Q: What does r2SCAN+U give for VSi2O6 [C2/c]?
A: The average on-site plus induced spin moment μs per V is 1 Bohr magnetons.